First-principles data

r²SCAN+rVV10 gives a free-standing (110) film of 3 cation layers cut from cubic (Fm-3m) ZrO2 (bare, held to its symmetry) (remark: not checked against measurements; keeps its phase only while its symmetry is held) a surface stress along the cell's 5.08 Å edge (positive if tensile) of -1.22 N/m, a surface stress perpendicular to the cell's 5.08 Å edge (positive if tensile) of 6.59 N/m and a magnitude of the shear surface stress along the cell's 5.08 Å edge of 0.01 N/m.